compound; symmetry; case; theory; remark; result
InP; F-43m; C on In's site at the P core of the 90° Shockley partial, Burgers vector 1/6⟨112⟩, line along ⟨110⟩, glide plane (111), core structure: glide set, with the double-period reconstruction, one defect per 16.7 Å of line; HSE06 on r²SCAN geometries; not checked against measurements; "most stable charge state (at the core, Fermi level at mid-gap) 0.00 e; most stable charge state (in the bulk, Fermi level at mid-gap) 1 e; transition level above the bulk valence band (0/-1, at the core) 0.74 eV; transition level above the bulk valence band (+1/0, in the bulk) 1.07 eV; transition level above the bulk valence band (0/-1, in the bulk) 1.28 eV"
added Au atom in a-SiCN:H (H content 39 at.%); -; EF halfway between the valence and conduction band edges; PBEsol on r²SCAN geometries; "not checked against measurements; the glass is a bond-switching model; no lower charge was tried"; most stable charge state -1 e
extra W atom in methyl-doped organosilicate glass (SiCOH) at one CH3 to three Si; -; EF halfway between the valence and conduction band edges; PBEsol on r²SCAN geometries; "not checked against measurements; the glass is a bond-switching model; a higher charge may be more stable; no lower charge was tried"; most stable charge state 0.00 e
C; Fd3̄m; N_i at the Lomer dislocation, Burgers vector 1/2⟨110⟩, line along ⟨110⟩, glide plane (001), core structure: 5/7 ring, one defect per 10.1 Å of line; HSE06 on r²SCAN geometries; "not checked against measurements; the crystal between the cell's cores is strongly sheared"; "most stable charge state (at the core, Fermi level at mid-gap) -1 e; most stable charge state (in the bulk, Fermi level at mid-gap) 0.00 e; transition level above the bulk valence band (+1/0, at the core) 0.23 eV; transition level above the bulk valence band (0/-1, at the core) 2.15 eV; transition level above the bulk valence band (+1/0, in the bulk) 0.69 eV; transition level above the bulk valence band (0/-1, in the bulk) 4.01 eV"
an extra Co atom in amorphous ZnSnO3; -; Fermi level at mid-gap; DD-PBE0 on r²SCAN geometries; "not checked against measurements; a learned potential made the glass"; most stable charge state 3 e
interstitial Co in amorphous BN with sp²-hybridized bonding; -; EF halfway between the valence and conduction band edges; DFT-r2SCAN; "not checked against measurements; the glass is a bond-switching model; no lower charge was tried; the guest binds to a flaw of the glass in some cells"; most stable charge state -1 e
Ru interstitial in a-Sc₂O₃; -; EF halfway between the valence and conduction band edges; DD-PBE0 on r²SCAN geometries; "not checked against measurements; a learned potential made the glass"; most stable charge state 2 e
extra strontium atom in amorphous hydrogenated silicon carbide (a-SiC:H) with H content of 42%; -; EF halfway between the valence and conduction band edges; DFT-r2SCAN; "not checked against measurements; the glass is a bond-switching model; no lower charge was tried"; most stable charge state 0.00 e
borosilicate glass with 4 B per 15 Si and one extra Mg atom; -; EF halfway between the valence and conduction band edges; r²SCAN+rVV10 on r²SCAN geometries; "not checked against measurements; the glass is a bond-switching model"; most stable charge state 2 e
Al1 Sb1; F4̄3m; Cu_i at the 30° Al-core Shockley partial, Burgers vector 1/6⟨112⟩, line along ⟨110⟩, glide plane (111), core structure: glide set, with its core atoms paired along the line, one defect per 17.5 Å of line; HSE06 on r²SCAN geometries; not checked against measurements; "most stable charge state (at the core, Fermi level at mid-gap) 1 e; most stable charge state (in the bulk, Fermi level at mid-gap) 1 e; transition level above the bulk valence band (+1/-1, in the bulk) 1.24 eV"
an extra Sn atom in silicon-rich hydrogenated amorphous silicon nitride (SiN:H) with 13% H; -; Fermi level at mid-gap; HSE06 on r²SCAN geometries; "not checked against measurements; the glass is a bond-switching model; no lower charge was tried"; most stable charge state 0.00 e
Ga1 N1; P6₃mc; iron on the gallium site at the undissociated basal-plane screw dislocation, Burgers vector 1/3⟨11-20⟩, line along ⟨11-20⟩, core structure: shuffle set, in the middle of a six-membered ring, one defect per 12.7 Å of line; HSE06 on r²SCAN geometries; not checked against measurements; "most stable charge state (at the core, Fermi level at mid-gap) 0.00 e; most stable charge state (in the bulk, Fermi level at mid-gap) 0.00 e; transition level above the bulk valence band (+1/0, at the core) 0.40 eV; transition level above the bulk valence band (0/-1, at the core) 2.13 eV; transition level above the bulk valence band (0/-1, in the bulk) 2.73 eV"
Si; Fd-3m; Ta on Si's site at the 90° Shockley partial, Burgers vector 1/6⟨112⟩, line along ⟨110⟩, glide plane (111), core structure: glide set, with the single-period reconstruction, one defect per 15.4 Å of line; HSE06 on r²SCAN geometries; not checked against measurements; "most stable charge state (at the core, Fermi level at mid-gap) 0.00 e; most stable charge state (in the bulk, Fermi level at mid-gap) 0.00 e; transition level above the bulk valence band (+1/0, at the core) 0.32 eV; transition level above the bulk valence band (0/-1, at the core) 0.67 eV; transition level above the bulk valence band (+1/0, in the bulk) 0.36 eV; transition level above the bulk valence band (0/-1, in the bulk) 0.81 eV"
single Co interstitial in low-density amorphous SiO₂; -; EF halfway between the valence and conduction band edges; DFT-r2SCAN; "not checked against measurements; the glass is a bond-switching model; a higher charge may be more stable"; most stable charge state 1 e
C1 Si1; F4̄3m; sulfur on the carbon site at the undissociated screw dislocation, Burgers vector 1/2⟨110⟩, line along ⟨110⟩, core structure: glide set, reconstructed with a double period, one defect per 12.3 Å of line; HSE06 on r²SCAN geometries; not checked against measurements; "most stable charge state (at the core, Fermi level at mid-gap) 2 e; most stable charge state (in the bulk, Fermi level at mid-gap) 2 e; transition level above the bulk valence band (+2/+1, at the core) 1.49 eV; transition level above the bulk valence band (+1/0, at the core) 1.91 eV"
La interstitial in a-Al₃O₃N; -; EF halfway between the valence and conduction band edges; DFT-r2SCAN; "not checked against measurements; a learned potential made the glass"; most stable charge state 3 e
Rh interstitial in a-La₂Si₂O₇; -; EF halfway between the valence and conduction band edges; DD-PBE0 on r²SCAN geometries; "not checked against measurements; a learned potential made the glass"; most stable charge state 1 e